Computed values

Calculations on V_As near the In0.5Ga0.5As/InP(001) interface, with the In0.5Ga0.5As pseudomorphic (distance into In0.5Ga0.5As from interface 1: 0.8 Å, first coordination shell of 1 Ga and 3 In) with r2SCAN meta-GGA (remark: one site in one model; shallow levels aren't counted) yield a q (E_VBM ≤ EF ≤ E_CBM, In0.5Ga0.5As) of 1 e.
With r2SCAN meta-GGA, we obtain for the arsenic vacancy with an added sulfur atom near the interface of Al2O3 deposited on cation-terminated In0.5Ga0.5As(001) (2.0 Å into In0.5Ga0.5As from interface 1 (cation-terminated top (001) face of In0.5Ga0.5As, in contact with Al2O3)) (remark: one site in one model; shallow levels aren't counted) a q (E_VBM ≤ EF ≤ E_CBM, In0.5Ga0.5As) of 1 e.
With r2SCAN meta-GGA, we obtain for an As vacancy near the interface of pseudomorphic In0.5Al0.5As on In0.5Ga0.5As(001) (8.1 Å into the In0.5Al0.5As from interface 2, at a site bonded to 2 Al + 2 In) (remark: one site in one model; shallow levels aren't counted) a q (E_VBM ≤ EF ≤ E_CBM, In0.5Ga0.5As) of 1 e.